Calculated properties

DFT (PBEsol) run on In₄P₃As (space group Cm, no. 8) finished: lowest optical phonon frequency at Γ (imaginary shown as negative) = 47.08 cm^-1